DFT results

Compound  Symmetry  Case  Method  Remark  Result  observed
Ru  P6_3/mmc  isolated [10-10] wire in vacuum, 0.47 nm in diameter,, periodic cell of 6 atoms, current parallel to the wire, at 300 K  RPBE on rescaled r2SCAN geometries  not checked against measurements  G_ball 2.83 G₀; ballistic conductance normalised to cross-sectional area 1.24 ×10¹⁵ S/m²; per-area ballistic conductance ratio (G/A)/(G/A)_bulk 0.896; bulk-normalized conductivity (CRTA, same τ as bulk) 0.424; relative contribution of the majority spin channel to the total ballistic conductance 35 %  -
α-cristobalite SiO2(101) with 4.9 single silanols per nm²  -  etch step (*O)3SiF + PF5(g) → (*O)2SiF2 + *OPF4 (PF5 breaking the Si-O back bond), 1.63 nm² cell  rev-vdW-DF2//r2SCAN+rVV10  not checked against measurements  E_ads = E(surface + reactant) − E(surface) − E(reactant) -0.24 eV; reaction energy from separated reactants to product 0.60 eV; reaction energy at the most favourable site found (product relative to separated reactants) 0.54 eV  -
gas-phase electron–InBr2I collision process yielding the InBr2⁺ fragment ion, a neutral I atom and 2 free electrons  -  -  r2SCAN-D4//ωB97X-D3(BJ)  not checked against measurements  thermodynamic threshold energy at 0 K 10.45 eV  -
wurtzite GaN  P6_3mc  fluorine–hydrogen defect pair (F_i–H_i), charge +1, spin 1/2, about C1 symmetry, nucleus: Ga with 4 N at 1.93 to 1.96 Å, 4.32 Å from the atom with the most spin  r2SCAN on HSE06 geometries  a lower, rearranged state exists  ⁶⁹Ga quadrupolar coupling constant CQ -6.69 MHz; Voronoi atomic spin population ρ 0.008 electrons  -
amorphous InZnO_x (In/Zn = 1/3)  -  O atom (bonded to 4 Zn at 1.89 to 2.05 Å), non-defective cell, melt-quench realization 2  r2SCAN  such values missed their lab check; a learned potential made the glass  ¹⁷O C_Q 3.33 MHz; quadrupolar asymmetry 0.25  -
complexation equilibrium [Pd(H2O)4]²⁺ + C3H3N2⁻ ⇌ [Pd(C3H4N2)(OH)(H2O)2]⁺ + H2O in water  -  ligand, in any protonation state: pyrazole  PBE0-D3(BJ)/SMD//B3LYP-D4 with 12 explicit outer waters  the same calculation in ωB97M-V/SMD missed its lab check; the method's mean absolute error on like measurements is 2.2 log units; a structure keeps a stray imaginary mode  lg K for complex formation at 25 °C 20.2  -
amorphous 1:3:2 indium-gallium-zinc oxide  -  Zn atom (bonded to 4 O at 1.91 to 2.01 Å), non-defective cell, melt-quench realization 1  HSE06 on r2SCAN geometries  such values missed their lab check; a learned potential made the glass  zinc-67 quadrupolar coupling C_Q 22.5 MHz  -
gas-phase dissociation AlMe(NiPr2) → AlMe + NiPr2  -  -  ωB97M-V//ωB97X-D3(BJ)  not checked against measurements  ΔE_diss(0 K) 2.15 eV  -
short-circuited Mo(110)/Hf0.5Zr0.5O2(001)/Mo(110) capacitor with a polar Pca2_1 film  -  8 cation planes thick, ordered alloy, bcc Mo strained to fit the film, abrupt single-domain model, polarization counted from cubic fluorite, with Nb in place of all the outermost cations and 1/2 O added for each outermost cation at its top interface, polarized away from the top interface  HSE06 band edges on the r2SCAN+rVV10 line-up  this method missed its lab check  electron barrier Φe at the interface with negative bound polarization charge 2.49 eV; Schottky barrier for electrons ΦBn (P toward the contact) 1.88 eV; p-type Schottky barrier with polarisation pointing away from the interface 3.27 eV; EF − EV at the interface that the polarisation points towards 3.89 eV  -
gas-phase dissociative electron attachment e⁻ + MnCp(NH2) → MnCp⁻ + NH2  -  -  ωB97M-V//ωB97X-D3(BJ)  not checked against measurements  thermodynamic threshold energy at 0 K 2.63 eV  -
an isolated pair of neutral H and Pt atoms  -  lowest electronic state found, head-on collision, by centre-of-mass energy  scalar-relativistic ωB97M-V  not checked against measurements; lacks spin-orbit coupling, which matters here  classical turning point at 1 eV 1.085 Å; classical turning point at 3 eV 1.029 Å; classical turning point at 10 eV 0.906 Å; classical turning point at 30 eV 0.742 Å; classical turning point at 100 eV 0.543 Å  -
a-Ga2O3  -  Ga atom (with a share of the trapped electrons; neighbours O at 1.89, 1.92 and 2.08 Å; nearest metal Ga at 2.54 Å; 1.28 Å from the defect) at an O vacancy holding one H (charge -1; as H on metal; the missing O was bonded to 3 Ga; nearest metals Ga at 1.3 Å, Ga at 1.6 Å, Ga at 2.6 Å, Ga at 3.5 Å and Ga at 3.5 Å)  r2SCAN  not checked against measurements; a learned potential made the glass; metals trap two of the electrons, and in HSE06 such forms are almost never as stable as charge +1; without the cell's charged background, about 0.2 eV higher per unit of positive charge; with the core hole its sign may differ  initial-state Ga 1s binding energy relative to the average for gallium in the defect-free film 0.01 eV; initial-state contribution to the Ga 1s binding energy shift, referenced to the same atom with no defect present -0.35 eV  -
amorphous 1:1:2 indium-gallium-zinc oxide  -  O atom (bonded to 3 In and 1 Ga; 3.31 Å from the defect) at an O vacancy holding two H (charge +2; as one H on metal and a hydroxyl; the missing O was bonded to 3 In and 1 Zn; nearest metals Zn at 1.9 Å, In at 2.0 Å, In at 2.3 Å, In at 2.9 Å and Zn at 3.7 Å)  HSE06 on r2SCAN geometries  such values missed their lab check; a learned potential made the glass  ¹⁷O C_Q 2.16 MHz  -
aqueous GeF3-SiH3 + OH⁻ reaction (Ge–Si cleavage, SiGe cluster model)  -  associative attack at 1 molar etchant, with 3 more water molecules included explicitly  ωB97M-V/C-PCM//B3LYP-D4  this method missed its lab check; no saddle was found, so a constrained structure stands in for it; in ωB97M-V/SMD it lies below a neighboring minimum, so is no barrier from that side  Gibbs free energy difference ΔG at 25 °C of transition state 1 (Ge-O formation accompanied by H transfer) with respect to the sum of the isolated reactants 32.4 kJ mol⁻¹  -
amorphous 3:2:1 indium-gallium-zinc oxide  -  O atom (bonded to 2 In, 1 Ga and 1 Zn; 3.23 Å from the defect) at an O vacancy (charge +2; the missing O was bonded to 4 In; nearest metals In at 2.4 Å, In at 2.6 Å, In at 2.6 Å, In at 2.7 Å and Ga at 3.8 Å)  r2SCAN  such values missed their lab check; a learned potential made the glass  ¹⁷O C_Q 2.15 MHz; quadrupolar asymmetry 0.47  -
Si(100)-(2×1) passivated with one H per dimer atom (two per dimer)  -  etch step (*Ge)2(*GeH)SiF + HF(g) → (*Ge)2SiF2 + *GeH2 (HF breaking the Si-Ge dimer bond; Ge in place of three of the site's Si neighbours), lateral cell area of 1.18 nm²  r2SCAN+rVV10  -  product-state length of the new Si-F bond 1.60 Å; product-state length of the new Ge-H bond 1.52 Å  -
reaction Ir(MeCp)(chd)* → Ir(chd)* + (MeCp)* on Ir(111) precovered with 3.7 NH per nm²  -  1.61 nm² cell, chd: 1,3-cyclohexadiene  harmonic transition-state theory on optB88-vdW//rev-vdW-DF2  the same calculation in rev-vdW-DF2 missed its lab check on clean surfaces' barriers; the search may have missed a lower arrangement of the layer; DFT didn't follow the whole path; may be too fast, as any rise to the separated fragments isn't counted  log10(k1/s⁻¹), forward step, T = 200 °C 1.9; log10(k1/s⁻¹), forward step, T = 300 °C 3.8; log10(k1/s⁻¹), forward step, T = 400 °C 5.2  -
substitutional fluorine impurity (F_O) in low-density (5.53 g cm⁻³) amorphous InGaZnO4  -  oxygen site, original nearest neighbors: Ga 1.91 Å, Zn 2.01 Å, Zn 2.03 Å, Zn 2.19 Å  HISS  a learned potential made the glass; not checked against measurements; one site in one model  trap depth Ec − Et (-/+) -0.23 eV  -
intermediate of the gas-phase reaction HN(CH3)2 + Si(OH)(OSiH3)3 → H2O + Si(OSiH3)3(N(CH3)2)  -  singlet, whose only reacting bonds are the old H-N and the new Si-N; second reactant: a molecular model of a lone silanol; surface modeled: silica  r2SCAN-D4//ωB97X-D3(BJ)  not checked against measurements  enthalpy relative to the separated reactants at 298 K 79.4 kJ mol⁻¹  -
the reaction SiClOCH(CH2N(CH3)2)(CH3)* → dmap* + SiCl* on Si-terminated NiSi2(111)  -  dmap: 1-dimethylamino-2-propoxide  RPBE//rev-vdW-DF2  not checked against measurements  ΔE of reaction with adsorbates at infinite separation -0.41 eV  -
Ba-doped polar orthorhombic HfO2 (Pca2₁) with Ba on 3.12% of cation sites and charge-compensating vacancies on 1.56% of O sites  -  (111)-oriented film at +1% biaxial strain, single Hf31BaO63 special quasirandom structure  r2SCAN+rVV10  -  average transverse effective charge Z*T of Ba 2.85 e; average transverse effective charge Z*T of Hf 5.18 e; average transverse effective charge Z*T of O -2.59 e  -
diamond-cubic Ge  -  sulfur at a substitutional site  DD-RSH-CAM  an unsure finite-size correction; spin-orbit coupling matters here, and is left out; this method missed its lab check  trap level Et − Ev (0/+) 0.40 eV; donor ionization energy (0/+) 0.31 eV  Ge (Fd-3m): defect level below the conduction band = 0.3 eV (for S, donor (+/0), substitutional)
gas-phase dissociative ionization e⁻ + CH2tBu → CH3C(CH)(CH3)2 + H⁺ + 2 e⁻  -  parent molecule: neopentyl radical  r2SCAN-D4//ωB97X-D3(BJ)  not checked against measurements; a ground state's spin is unsure  thermodynamic threshold energy at 0 K 18.09 eV  -
gas-phase reaction Sb(OtBu)3 → Sb(OH)(OtBu)2 + Me2C=CH2  -  -  transition-state theory on ωB97M(2)//PBE0-D3(BJ)  not checked against measurements  lg(k∞/s⁻¹) at T = 200 °C -11.3; lg(k∞/s⁻¹) at T = 300 °C -6.8; lg(k∞/s⁻¹) at T = 400 °C -3.7  -
Ru_5 on clean TiC(100)  -  lowest-energy flat-lying configuration  r2SCAN+rVV10  -  closest Ru···Ru contact within the cluster 2.37 Å; closest contact with a surface C atom 1.90 Å; qB(cluster) -0.19 e; Hirshfeld-partitioned net spin moment on the supported cluster 2.7 μB; binding energy of the cluster to the surface, relative to the free cluster in the same frozen geometry (positive if bound) 14.14 eV  -
the reaction cyclo[CCCHCHCH]* → CHCHCHCC* on Al-terminated Al3Ta(110)  -  -  r2SCAN+rVV10//rev-vdW-DF2  not checked against measurements  ΔE of reaction with adsorbates at infinite separation 0.20 eV  -
Te-doped Si3Ge (P-4m2, 1.5×10²¹ cm⁻³, 12.5% of Ge sites substituted)  -  chemically ordered alloy, periodic neutral impurities, r2SCAN lattice of the undoped host, spin-orbit coupling neglected  HSE06 on r2SCAN geometries  this method missed its lab check; the sampled k-points may miss some valleys  optical m* for n-type carriers 0.452 m0; bare free-carrier plasmon energy 3.03 eV  -
CsCl-type ScRu  -  J ⟂ [10-1] within the (111) surface plane, single crystal, Fuchs-Sondheimer-type diffuse surfaces with p = 0  r2SCAN + a Boltzmann size-effect model  not checked against measurements; its bulk resistivity comes from a calculation that missed its lab check  electrical resistivity at T = 295 K for a square cross-section interconnect line with 5 nm width 22.2 μΩ-cm; electrical resistivity at T = 295 K for a square cross-section interconnect line with 10 nm width 14.3 μΩ-cm; electrical resistivity at T = 295 K for a square cross-section interconnect line with 20 nm width 10.3 μΩ-cm  -
CrB-type HfAl  -  -  r2SCAN  not checked against measurements  open-sheet share of the Fermi surface area 74 %; closed hole pockets, proportion of FS area 26 %  -
interstitial hydrogen near the interface between amorphous HfO2 and the underlying amorphous In3GaZn2O8  -  amorphous In3GaZn2O8 layer, 3.0 Å away from interface 1, bonded to 1 oxygen when the charge is +1, and to 1 gallium and 1 indium when it is -1  TASK  one site in one model; shallow levels aren't counted  only stable charge state within the gap of amorphous In3GaZn2O8 1 e  -
gaseous Hf(NMe2)2(OiPr)⁺  -  singlet, cation of: bis(dimethylamido)(isopropoxo)hafnium  ωB97X-D3(BJ)  -  minimum Hf–N distance between central atom and ligand 1.970 Å; longest centre–ligand distance r_max(Hf–N) 1.991 Å; distance between Hf and O 1.878 Å; θ(N–Hf–N) 112 degrees; θ_min(N–Hf–O) 110 degrees; θ_max(N–Hf–O) 114 degrees  -
gaseous Te(vinyl)⁺  -  triplet, cation of: vinyltellurium  ωB97X-D3(BJ)  -  central atom–ligand distance d(Te–C) 2.028 Å  -